DFT results

RuNi$_8$ (space group I4/mmm), Ru$_\text{Ni}^{0}$ (next to 11 Ni and 1 Ru), simulation box of 27 atoms
functional: r2SCAN+rVV10
remark: doubtful
net spin magnetic moment per cell: 22.95 μB

YCu2Si2 (space group I4/mmm), (100) surface, 5.9 Å film
functional: r2SCAN+SOC
γ$_{surf}$: 1.78 J m-2